Computed values

crystal & symmetry & functional & result \\
\hline
Co2Pt & Cm & DFT-r2SCAN & average Bader volume per Co atom 10.7 Å3; average Bader volume per Pt atom 16.3 Å3 \\
Pb2MnWO6 & Pnma & r2SCAN+U & average Bader volume per Pb atom 20.7 Å3; average Bader volume per Mn atom 9.9 Å3; average Bader volume per W atom 8.7 Å3; average Bader volume per O atom 13.0 Å3 \\
LaY3In4 & Pmma & DFT-r2SCAN & average Bader volume per La atom 25.6 Å3; average Bader volume per Y atom 18.9 Å3; average Bader volume per In atom 34.4 Å3 \\
Ba2SrAl2Sn2 & Immm & DFT-r2SCAN & average Bader volume per Ba atom 32.9 Å3; average Bader volume per Sr atom 22.9 Å3; average Bader volume per Al atom 23.5 Å3; average Bader volume per Sn atom 51.4 Å3 \\
BaSrZn2In2 & P-3m1 & DFT-r2SCAN & average Bader volume per Ba atom 31.4 Å3; average Bader volume per Sr atom 19.2 Å3; average Bader volume per Zn atom 26.5 Å3; average Bader volume per In atom 35.3 Å3 \\
LiBiPt2O4 & P4/nmm & DFT-r2SCAN & average Bader volume per Li atom 2.9 Å3; average Bader volume per Bi atom 18.5 Å3; average Bader volume per Pt atom 18.1 Å3; average Bader volume per O atom 11.6 Å3 \\
Zr3Co2Ir & Cmmm & DFT-r2SCAN & average Bader volume per Zr atom 13.9 Å3; average Bader volume per Co atom 18.1 Å3; average Bader volume per Ir atom 24.6 Å3 \\
RbBeH3 & P21/c & DFT-r2SCAN & average Bader volume per Rb atom 28.9 Å3; average Bader volume per Be atom 2.2 Å3; average Bader volume per H atom 14.8 Å3 \\
CaAg2GaAl & Imm2 & DFT-r2SCAN & average Bader volume per Ca atom 14.9 Å3; average Bader volume per Ag atom 25.0 Å3; average Bader volume per Ga atom 23.8 Å3; average Bader volume per Al atom 14.9 Å3 \\
K2SiSeS2 & C2/m & r2SCAN+rVV10 & average Bader volume per K atom 21.9 Å3; average Bader volume per Si atom 6.6 Å3; average Bader volume per Se atom 42.6 Å3; average Bader volume per S atom 36.2 Å3 \\
La8Ir5Pt & I-4 & DFT-r2SCAN & average Bader volume per La atom 22.3 Å3; average Bader volume per Ir atom 31.4 Å3; average Bader volume per Pt atom 31.4 Å3 \\
CaCuZn & C2/m & DFT-r2SCAN & average Bader volume per Ca atom 14.4 Å3; average Bader volume per Cu atom 21.8 Å3; average Bader volume per Zn atom 22.1 Å3 \\
Ag2CrF8 & P-1 & DFT-r2SCAN & average Bader volume per Ag atom 15.2 Å3; average Bader volume per Cr atom 6.2 Å3; average Bader volume per F atom 12.9 Å3 \\
K2Pu3O8(TeO3)2 & P-1 & r2SCAN+U & average Bader volume per K atom 20.0 Å3; average Bader volume per Pu atom 14.1 Å3; average Bader volume per Te atom 21.7 Å3; average Bader volume per O atom 16.2 Å3 \\
Hf2CoGe2 & C2/m & DFT-r2SCAN & average Bader volume per Hf atom 14.5 Å3; average Bader volume per Co atom 14.4 Å3; average Bader volume per Ge atom 19.0 Å3 \\
Mn3BrCl7 & P3m1 & r2SCAN+U+rVV10 & average Bader volume per Mn atom 10.1 Å3; average Bader volume per Br atom 32.1 Å3; average Bader volume per Cl atom 28.9 Å3 \\
Sr6PbO8 & Fm-3m & DFT-r2SCAN & average Bader volume per Sr atom 17.4 Å3; average Bader volume per Pb atom 14.5 Å3; average Bader volume per O atom 17.9 Å3 \\
ScTiIr & Pnma & DFT-r2SCAN & average Bader volume per Sc atom 11.3 Å3; average Bader volume per Ti atom 11.0 Å3; average Bader volume per Ir atom 32.1 Å3 \\
Co2ZnGa & P4/mmm & DFT-r2SCAN & average Bader volume per Co atom 12.0 Å3; average Bader volume per Zn atom 11.1 Å3; average Bader volume per Ga atom 12.0 Å3 \\
Y6SnGe2Se3 & C2/m & r2SCAN+rVV10 & average Bader volume per Y atom 16.3 Å3; average Bader volume per Sn atom 39.0 Å3; average Bader volume per Ge atom 34.8 Å3; average Bader volume per Se atom 33.4 Å3 \\
Nb2VW8 & C2/m & DFT-r2SCAN & average Bader volume per Nb atom 14.2 Å3; average Bader volume per V atom 10.3 Å3; average Bader volume per W atom 17.1 Å3 \\
Ca4Zr3TaN8 & R-3m & DFT-r2SCAN & average Bader volume per Ca atom 11.5 Å3; average Bader volume per Zr atom 11.0 Å3; average Bader volume per Ta atom 10.7 Å3; average Bader volume per N atom 14.6 Å3 \\
Hf2Pt2CuZn & Ibam & DFT-r2SCAN & average Bader volume per Hf atom 13.2 Å3; average Bader volume per Pt atom 24.2 Å3; average Bader volume per Cu atom 14.0 Å3; average Bader volume per Zn atom 12.8 Å3 \\
Pr2US5 & Pnma & DFT-r2SCAN & average Bader volume per Pr atom 19.3 Å3; average Bader volume per U atom 18.9 Å3; average Bader volume per S atom 25.7 Å3 \\
Sc3MgAu2 & Pmc2_1 & DFT-r2SCAN & average Bader volume per Sc atom 12.5 Å3; average Bader volume per Mg atom 8.0 Å3; average Bader volume per Au atom 39.7 Å3 \\
SrAu4Ge2 & C2/m & DFT-r2SCAN & average Bader volume per Sr atom 18.1 Å3; average Bader volume per Au atom 24.2 Å3; average Bader volume per Ge atom 17.9 Å3 \\
sperrylite (platinum diarsenide) & - & DFT-r2SCAN & average Bader volume per Pt atom 19.3 Å3; average Bader volume per As atom 17.5 Å3 \\
Bi2OSe2 & P4/nmm & r2SCAN+rVV10 & average Bader volume per Bi atom 21.9 Å3; average Bader volume per O atom 12.5 Å3; average Bader volume per Se atom 31.5 Å3 \\
lanthanum fluoroselenide (LaSeF) & P6_3/mmc & DFT-r2SCAN & average Bader volume per La atom 19.8 Å3; average Bader volume per Se atom 31.9 Å3; average Bader volume per F atom 12.0 Å3 \\
AcMg2Ag & Cmcm & DFT-r2SCAN & average Bader volume per Ac atom 32.8 Å3; average Bader volume per Mg atom 15.2 Å3; average Bader volume per Ag atom 44.9 Å3 \\
lead zirconate titanate 50/50 (Pb2ZrTiO6) & Cm & DFT-r2SCAN & average Bader volume per Pb atom 20.6 Å3; average Bader volume per Zr atom 10.0 Å3; average Bader volume per Ti atom 7.3 Å3; average Bader volume per O atom 13.3 Å3 \\
LaYPd5Ge2 & P4/mmm & DFT-r2SCAN & average Bader volume per La atom 18.5 Å3; average Bader volume per Y atom 15.8 Å3; average Bader volume per Pd atom 19.3 Å3; average Bader volume per Ge atom 17.5 Å3 \\